* O3(a) → O2(a) + O(a) on Rh(211) precovered with 1.7 hexafluoroacetylacetonato ligands/nm², 1.78 nm² cell, hfac: hexafluoroacetylacetonate: harmonic transition-state theory on RPBE//rev-vdW-DF2 (remark: the layer has a lower arrangement that the search missed; the search may have missed a lower arrangement of the layer) log10 of the backward rate constant in s⁻¹ (300 °C, per site at unit coverages) -7.2, log10 of the reaction probability per collision from the gas (300 °C, if the layer doesn't block it) 0.0
* reaction SiH3CH3* → CH3* + SiH3* on Si-terminated IrSi(011) (axes b < a < c) precovered with 2.5 CH2CHCH2 per nm², 1.57 nm² surface supercell: harmonic transition-state theory on rev-vdW-DF2 (remark: this method missed its lab check on clean surfaces' barriers; the layer rearranges into a higher form than its reference, and a lower one may exist) log10 of the backward rate constant in s⁻¹ (300 °C, per site at unit coverages) -15.5